An O atom (bonded to 1 Ga and 2 Zn; 2.84 Å from the defect) at an O vacancy (charge 0; the missing O was bonded to 1 Ga and 3 Zn; nearest metals Zn at 1.6 Å, Ga at 1.6 Å, Zn at 1.8 Å, Ga at 3.0 Å and Zn at 3.0 Å) in amorphous gallium zinc oxide with an atomic Ga:Zn ratio of 1:1 was studied in DFT-r2SCAN (remark: such values missed their lab check; a learned potential made the glass), where its quadrupole coupling C_Q of ¹⁷O equals 4.97 MHz and its field-gradient asymmetry η equals 0.63.